Computed values

compound; system; theory; remark; density of atomic contacts across the interface between film-side F and electrode-side Ru [per nm²]; min. contact length (film F to electrode Ru) [Å]; average contact length d_avg from fluorine in the film to ruthenium in the electrode [Å]; density of atomic contacts across the interface between film-side O and electrode-side Ru [per nm²]; min. contact length (film O to electrode Ru) [Å]; average contact length d_avg from oxygen in the film to ruthenium in the electrode [Å]
ferroelectric o-phase (Pca21) HfO2 (111) layer between two grounded Ru (0001) contacts; 6 cation planes thick, hcp Ru strained to fit the film, abrupt single-domain model, polarization counted from cubic fluorite, with 1/2 O removed and 1/2 F added for each outermost cation at its top interface, polarized away from the top interface, at the interface that the polarization points away from; r²SCAN+rVV10; not checked against measurements; 2.2; 2.10; 2.10; 4.5; 2.11; 2.17